When BaPbSe2 (space group No. 123) is calculated with PET-OMat-S (machine-learned potential) (remark: without LO-TO splitting), the top optical phonon is 146 cm⁻¹.
We ran HSE06 on MgAuSb (space group No. 216) (remark: doubtful: it includes the strain energy of another functional's geometry) and found that its energy of formation is -0.48 eV per atom.
We ran PBEsol on LuYTl2Te3S (space group No. 6) and found that its lowest optical phonon at the zone centre (negative if imaginary) is 25.49 cm⁻¹.
We ran PET-OMat-S (machine-learned potential) on ordered HgSi0.25Ge0.75Te (space group No. 156) (-0.75% equibiaxial strain in (0001)) (remark: without LO-TO splitting) and found that its top optical phonon is 231 cm⁻¹.